crystal, space group, case, theory, result
Y4C7, P2_1/c, hydrogen at an interstitial site, "r2SCAN, against HSE06's band edges", formation energy of H_i⁺ at the VBM -0.24 eV
TaMoO4, Cmmm, -, r2SCAN+U, volume per atom 12.0 A^3/atom
β-magnesium silicide, -, (110)-oriented surface, r2SCAN+rVV10, surface formation energy 0.97 J/m^2
La3Pd5Si, Imma, -, DFT (r2SCAN), formation energy E_f of the most favorable swap defect between two different elements 0.91 eV
Fe2GaO2(BO3), Pbam, -, r2SCAN+U, volume per atom 9.9 A^3/atom
Ga8As7P, F-43m, -, hybrid DFT (HSE06), volume per atom 22.6 A^3/atom
Sm3AlO6, R-3, -, DFT (r2SCAN), ρ 6.82 g cm⁻³; energy relative to competing phases 100 meV per atom
Pb2MnTeO6, Fm-3m, -, r2SCAN+U, calculated Eg (direct) 1.64 eV
TiMoIr6, Fm-3m, -, DFT (r2SCAN), ρ 18.79 g cm⁻³; energy relative to competing phases 7 meV per atom; cohesive energy per atom 7.19 eV per atom; D(EF) 0.42 per eV per atom
La4Te2Br3, P-3m1, -, r2SCAN+rVV10, ρ 5.89 g cm⁻³; energy relative to competing phases 57 meV per atom; cohesive energy per atom 4.74 eV per atom; D(EF) 0.57 per eV per atom
TbDy2Pd, Pnma, (010)-oriented surface, DFT (r2SCAN), electron work function 2.89 eV
AgZnGaS3, I-42d, -, DFT (r2SCAN), magnetic moment 0.00 μ_B/atom